Computed values

antipolar orthorhombic (Pbca) Hf0.5Zr0.5O2 doped with 12.5 cat.% Ce (clamped to the polar phase's (111) plane at 0% biaxial strain, in its own lowest orientation, one quasi-random Hf14Zr14Ce4O64 cell) was studied in r2SCAN+rVV10, where its Bader charge of Ce (average) equals 2.41 e, its Bader charge of Hf (average) equals 2.73 e, its Bader charge of Zr (average) equals 2.69 e and its Bader charge of O (average) equals -1.34 e. Within HSE06, a hafnium-on-lanthanum substitution adjacent to a strontium-on-lanthanum substitution in A-type lanthanum sesquioxide (in its lowest form at each charge) (remark: not checked against measurements) is found to have a lowest eigenvalue of the elastic dipole tensor in charge state 0 (positive for lattice expansion) of -4.2 eV, an intermediate principal elastic dipole component, charge 0 (sign convention: positive = expansive) of -2.9 eV and a largest principal value of the elastic dipole tensor in charge state 0 (positive for lattice expansion) of 3.1 eV. Sc on Hf's site next to interstitial Cu in monoclinic HfO2 (P21/c) (net spin 1 μB at charge -1 and 0 μB at charge -2) was studied in r2SCAN + one-dimensional multiphonon theory with HSE06 coupling (remark: one charge is never the lowest (negative U); such values missed their lab check badly, and real capture can be far faster), where its electron capture cross section by direct multiphonon emission at room temperature for the defect in charge state -1 equals 8.1e-17 cm². Within ωB97M-V/SMD//B3LYP-D4, Si–Si bond rupture in aqueous medium with HF2⁻ as the etching species (silicon represented by the cluster Si(SiH3)F2–SiH3) (1 further explicit water, etchant at 1 mol/L, associative path) (remark: this method missed its lab check; no saddle was found, so a constrained structure stands in for it; with so few waters the separated reactants lie too high, so the etchant seems too reactive) is found to have an E_elec rel. to isolated reactants (TS1, Si-F formation/H transfer) of -26.3 kJ mol⁻¹. A surface Ga atom (bonded to 3 N, and to N of the adsorbate; 1.8 Å below the adsorbate-free surface's top heavy atom) beside the adsorbed product of the step NH2* + N2H4 → NHNH2* + NH3 on GaN (10-10) face with all top gallium sites singly occupied by NH2 and all top nitrogen sites singly occupied by hydrogen (coverage 1.01 per nm²) was studied in HSE06 ΔSCF on r2SCAN+rVV10 geometries (remark: its lab check passed, but had no case like this; the product may have lower forms), where its binding energy offset of the gallium 2p3/2 photoemission peak from the substrate's own peak equals 0.10 eV. Within r²SCAN, Mg on Ga's site with added H near the interface of amorphous HfO2 on amorphous InGaZnO4 (3.1 Å into the amorphous InGaZnO4 from interface 1) (remark: one site in one model; includes a wider rearrangement of the stack; not checked against measurements) is found to have an energy of reaction for passivation, atoms referenced to H2 molecules, Fermi energy at midgap of a-InGaZnO4 (negative = exothermic) of -2.18 eV. a single Rh dopant replacing a host atom 2.5 Å under the Cu(110) surface was studied in BEEF-vdW on rescaled rev-vdW-DF2 geometries (remark: the same calculation in rev-vdW-DF2 missed its lab check on pure metals), where its ΔE_sub (Rh from Rh(s), Cu to Cu(s)) equals 0.06 eV and its E_seg (vs. equivalent site 3.7 Å deep, negative when this site is preferred) equals 0.18 eV. Within HSE06, a Si dangling bond (backed by three C) with N in place of the Si near the interface of SiO2 on the polar faces of 4H-SiC (model 2) (0.8 Å into the 4H-SiC from interface 1, the Si face, (0001), of 4H-SiC against SiO2) (remark: one site in one model; not checked against measurements) is found to have a passivation reaction energy (negative if exothermic) exchanging atoms with N2 molecules and Si (Fermi level at mid-gap of 4H-SiC) of 2.97 eV. Within r2SCAN+rVV10//rev-vdW-DF2, Ru(cyclo[CCHCHCHCHCH]) adsorbed on Al/Ru-terminated RuAl(110) (remark: the same calculation in rev-vdW-DF2 missed its lab check; an adsorbate's ring lies on the surface, and has nearly left its metal; the slab's lower magnetic state isn't used) is found to have a formation energy (reference species: Ru(s), CH4(g), H2(g)) of 6.75 eV. Within rev-vdW-DF2, SiH4 on Si-terminated Mo3Si(110) with 5.9 I atoms per nm² preadsorbed (1.35 nm² cell) is found to have a net charge of the adsorbed species by Bader analysis of -0.01 e, a work-function difference between the surface with and without the adsorbate of -0.02 eV and a highest-frequency harmonic mode of the adsorbate of 2180 cm-1. Within r2SCAN-D4/SMD//B3LYP-D4, the aqueous PAA oxidation of the Si-C bond of Si(OH)2F-CH2SiH3, cluster model of SiC or SiCO (3 further explicit waters, etchant at 1 mol/L, multistep oxidation) (remark: this method missed its lab check) is found to have an overall free-energy barrier ΔG‡ (25 °C, largest climb from the reactants or any earlier minimum) of 88.4 kJ mol⁻¹ and a log10 of the Eyring rate constant per bond (s⁻¹) at 25 °C and 1 M etchant of -2.7. A magnesium-on-boron substitution adjacent to a silicon-on-boron substitution in c-boron nitride (charge 0, C1 but nearly Cs symmetry, atom: the defect's Si, with 4 N as neighbours) was studied in r²SCAN, where its on-site IFC along the stiffest principal axis (rest of the lattice fixed) equals 55.2 eV/Å², its self-force constant along the middle principal axis with the rest of the lattice frozen equals 48.1 eV/Å² and its on-site IFC (softest axis, other atoms fixed) equals 47.0 eV/Å². The reaction O-H* + O-GeBr3* → (O)2GeBr2* + HBr (later ligand exchange; following O-H* + GeBr4 → O-GeBr3* + HBr; the grafted Ge is bonded to one O of the surface) on non-crystalline SiO2 bearing 4.1 surface OH groups per nm² (1.45 nm² cell) was studied in r2SCAN+rVV10 (remark: one patch of a glass that a learned potential made), where its equilibrium length of the product's newly created Ge-O bond equals 1.78 Å and its equilibrium length of the product's newly created H-O bond equals 0.97 Å. A Cl atom (bonded to Al, and to Ir of the surface) of intact adsorbed AlMeCl2 on 0.25 ML O(fcc)/Ir(111)-(2×2) (coverage 0.98 per nm²) was studied in r2SCAN on r2SCAN+rVV10 geometries (remark: at best metastable, as a reacted form is lower), where its net Bader charge of the chlorine atom in the ground state equals -0.61 e, its Cl Bader charge (core-hole state, incl. hole charge) equals -0.04 e and its increase in the adsorbate's Bader electron population with the core hole (an overestimate of the charge transfer) equals 0.42. C on Si's site next to S on C's site in 4H-SiC (P63mc) (4H polytype, charge +1, spin 1/2, on the hexagonal site of C and the quasi-cubic site of Si, about Cs symmetry, nucleus: Si with 4 C at 1.87 to 1.90 Å, 2.63 Å from the atom with the most spin) was studied in DD-PBE0 on HSE06 geometries (remark: the isotropic part lacks core polarization), where its A_iso(²⁹Si) equals -33.7 MHz and its A_dip(²⁹Si) (A∥ = A_iso + 2A_dip) equals -2.05 MHz. A Ga atom (bonded to 4 O; to 5 O without the defect; 3.74 Å from the defect) at an O vacancy holding two H (charge +2; as one H on metal and a hydroxyl; the missing O was bonded to 3 Ga; nearest metals Ga at 1.6 Å, Ga at 2.6 Å, Ga at 3.0 Å, Ga at 3.3 Å and Ga at 3.3 Å) in amorphous Ga-Zn mixed oxide with a molar Ga-to-Zn ratio of 5:1 was studied in HSE06 on r2SCAN geometries (remark: such values missed their lab check; a learned potential made the glass; the sign means little, as η is near 1), where its C_Q (e²qQ/h) of ⁷¹Ga equals -13.2 MHz. the reaction cyclo[CH2CH2CH2CH2CH]* → cyclo[CH2CH2CH2CHCH]* + H* on Rh(100) was studied in optB88-vdW//rev-vdW-DF2 (remark: the same calculation in rev-vdW-DF2 missed its lab check), where its activation energy (E_a) relative to the adsorbed reactant state equals 0.27 eV. Within PBEsol, Ru36Al54C10 in the amorphous state (melt-quenched) (remark: some light atoms bonded to each other; not fully relaxed; a learned potential made the glass) is found to have a shortest C–C distance of 1.39 Å, a minimum C–Ru interatomic distance of 1.88 Å, a minimum C–Al interatomic distance of 1.93 Å, a shortest Ru–Ru distance of 2.63 Å, a minimum Ru–Al interatomic distance of 2.35 Å and a shortest Al–Al distance of 2.43 Å. Within B3LYP-D4/C-PCM, the second transition state in the aqueous cleavage of the Si-O bond of Si(NH2)(OH)2-OSiH3 (a cluster model of silicon oxynitride) by two HF (3 further explicit waters, etchant at 1 mol/L, its parts already together, associative path; at this point: Si-F forms and 3 H transfers) is found to have a Si-O bond distance (bond to the leaving group) of 1.695 Å, an imaginary frequency magnitude of 218 cm-1, an internuclear distance of the nascent Si–F bond of 2.191 Å and an entering group–reaction centre–leaving group angle of 170 °. Os on Si's site in β-Si3N4 (P63/m) (charge -1, spin 1/2, about Cs symmetry, nucleus: Si with 4 N at 1.68 to 1.76 Å, 2.97 Å from the atom with the most spin, mean of 2 alike) was studied in HSE06 (remark: the isotropic part lacks core polarization), where its smallest-magnitude principal value of the ²⁹Si hyperfine tensor equals -22.4 MHz, its ²⁹Si principal hyperfine coupling constant (intermediate in magnitude) equals -23.1 MHz and its largest-magnitude principal value of the ²⁹Si hyperfine tensor equals -26.5 MHz. A Cl atom (bonded to Hf; accepting an H bond from O; one of 2 alike) of intact adsorbed HfCl4 on hydroxyl-terminated alpha-Al2O3(1-102) with 4.1 terminal and 4.1 bridging OH groups per square nanometer (coverage 0.82 per nm²) was studied in HSE06 ΔSCF on r2SCAN+rVV10 geometries (remark: not checked against measurements; a bond of the surface opens), where its Cl 2p3/2 binding energy shift relative to Cl bonded to Hf in gas-phase HfCl4 equals -3.30 eV. the splitting of surface-bound SiHCl3 into surface-bound SiCl3 and H on the Co/Si-terminated (100) face of CoSi already carrying 3.4 CO adsorbates per square nanometer (1.17 nm² cell) was studied in rev-vdW-DF2 (remark: this method missed its lab check on clean surfaces' barriers; an adsorbed state may be short-lived; an earlier saddle may be higher), where its activation energy (E_a) relative to the adsorbed reactant state equals 0.52 eV. Within r²SCAN, an In atom (bonded to 5 O; 3.79 Å from the defect) at interstitial H (charge -1; as a hydroxyl; nearest metals Zn at 2.5 Å, In at 2.5 Å, Zn at 2.5 Å, In at 2.9 Å and Zn at 3.1 Å) in amorphous In-Zn oxide (In:Zn = 2:1) (remark: not checked against measurements; a learned potential made the glass; it may ionize in a larger cell; metals trap two of the electrons, and in HSE06 such forms are almost never as stable as charge +1; without the cell's charged background, about 0.2 eV higher per unit of positive charge; with the core hole its sign may differ) is found to have an initial-state contribution to the In 1s binding energy shift from the average over In atoms in the defect-free film of 0.09 eV and an In 1s BE shift (initial state only, same atom, defective minus pristine) of 0.13 eV. An O atom (bonded to 2 Si at 1.59 to 1.60 Å with an angle of 155°; 2.5 Å from the defect's centre; 2.1 Å into the amorphous SiO2 from the interface) at interstitial H (charge -1; 4.1 Å into the amorphous SiO2 from the interface) in a stack of monoclinic HfO2(001) on amorphous SiO2 was studied in r2SCAN ΔSCF on HSE06 geometries (remark: atoms' shifts narrowly missed their lab check; one small model of the interface), where its ΔBE (O 1s, same atom, with defect minus without) equals -0.51 eV. Within HSE06 on r2SCAN geometries, Ge-site Fe at a perfect (undissociated) screw dislocation in germanium (No. 227) (Burgers vector 1/2⟨110⟩, line along ⟨110⟩, core structure: glide set, reconstructed with a double period, one defect per 16.1 Å of line) (remark: not checked against measurements; an electronic state is unsure) is found to have a most stable charge state at the dislocation core with the Fermi level 48% of the way up the gap of -1 e, a ground-state charge of the defect in bulk material away from the dislocation, Fermi level 48% of the gap above the valence band edge of -1 e, a Fermi level above the bulk VBM at which the defect at the core changes between charge states 0 and -1 of 0.22 eV, a charge transition level ε(0/-1) in the bulk, relative to the VBM of 0.05 eV and a charge transition level ε(-1/-2) in the bulk, relative to the VBM of 0.50 eV. barium and tantalum co-doped Hf0.5Zr0.5O2, monoclinic P21/c polymorph, 3.12% and 6.25% of cation sites respectively (stress-free, one quasi-random Zr15Hf14Ta2BaO64 cell) was studied in r2SCAN+rVV10, where its density equals 8.025 g cm⁻³ and its effective infrared-active mode frequency equals 335 cm-1. Within rev-vdW-DF2, Hf(HCl)CpNCl adsorbed on Hf/N-terminated HfN(100) (remark: some starts fell apart, so it may be short-lived) is found to have a shortest Hf-N distance (adsorbate Hf, surface N) of 2.16 Å, a shortest adsorbate-surface Hf-Hf bond length of 3.00 Å, a shortest C-Hf distance (adsorbate C, surface Hf) of 2.36 Å, a shortest Cl-Hf distance (adsorbate Cl, surface Hf) of 2.68 Å, a shortest N-Hf distance (adsorbate N, surface Hf) of 1.97 Å and a longest hafnium-carbon bond length in the adsorbate of 2.42 Å. Within HSE06, a fluorine-on-oxygen substitution adjacent to a hafnium-on-germanium substitution in alpha-quartz germanium(IV) oxide (No. 152) (in its lowest form at each charge) (remark: not checked against measurements) is found to have a lowest principal value of the elastic dipole tensor for q = +1, E_F = E_VBM (positive = expansive) of -1.2 eV, a middle eigenvalue of the elastic dipole tensor, charge state +1, E_F at the valence band maximum (positive for lattice expansion) of 3.8 eV and a highest principal component of the elastic dipole tensor, P_max (charge state +1, Fermi level at the valence band maximum, positive for expansion of the host) of 7.3 eV. Within r²SCAN, the 10 O atoms (those within 4 Å of the defect) at interstitial H (charge -1; as H on metal; nearest metals Zn at 1.6 Å, Zn at 1.9 Å, Zn at 2.7 Å, Ga at 2.9 Å and Zn at 3.3 Å) in amorphous In-Ga-Zn oxide (In:Ga:Zn = 1:3:6) (remark: not checked against measurements; a learned potential made the glass; usually not the lowest form at this charge; includes a lasting rearrangement of the glass; without the cell's charged background, about 0.2 eV higher per unit of positive charge) is found to have an average defect-induced change in the initial-state O 1s binding energy of the same atoms of -0.12 eV. Within LAK ΔSCF on r2SCAN geometries, the O atom (of those within 4 Å) whose 1s level changes most at interstitial H (charge -1) in amorphous In-Zn oxide (In:Zn = 5:1) (remark: not checked against measurements; a learned potential made the glass; some sites aren't minima in HSE06; some sites include a lasting rearrangement of the glass; most sites probably have a lower form) is found to have a 1-standard-deviation spread of the O 1s XPS chemical shift over 30 sites of 0.32 eV. Within PBEsol on r2SCAN geometries, cobalt diffusing by the vacancy mechanism in hafnium diboride (No. 191) (on Hf's site, paired with a vacancy of Hf) (remark: not checked against measurements; an upper bound; activation energies built on it missed their lab check) is found to have a migration barrier within the (001) plane of 4.74 eV and a maximum saddle-point energy of the dopant-moving jumps, with the lowest dopant–vacancy pair as zero of 1.52 eV. Within r2SCAN-D4/SMD//B3LYP-D4 with no outer waters and a literature proton hydration energy, the dissociation of aqueous [Ru(C2H8N2)(H2O)4]²⁺ into [Ru(C2H8N2)(OH)(H2O)3]⁺ and H⁺ (ligand, in any protonation state: ethylenediamine) (remark: the same calculation in ωB97M-V/SMD missed its lab check; the method's mean absolute error on like measurements is 4.0 log units) is found to have a pKa (25 °C) of 10.6.